According to DFT-r2SCAN, Al2As2InP (P3m1, No. 156) has a unit cell dimension a of 4.070 angstrom and a lattice constant c of 9.957 angstrom.
At the DFT (LDA) level, Fe3Ni (Cmmm, No. 65) shows a near-Fermi-level density of states (DOS, window half-width ≈ 0.2 eV) of 0.947 states/eV per atom, a mean Fermi velocity ⟨vF⟩ of 3.030 10⁵ m/s, a near-EF spin polarization of -31.49 % and a maximum spin magnetic moment on a single atom of 2.569 Bohr magnetons.
According to DFT-PBEsol, CGe3Pb2Si2 (Fmm2, No. 42) has a mean C–neighbor distance (4 nearest neighbors) of 2.122 angstrom.
At the SevenNet-l3i5+D3(BJ) (machine-learned potential) level, GaInN2 (P-4m2, No. 115) shows a compression modulus of 153 GPa.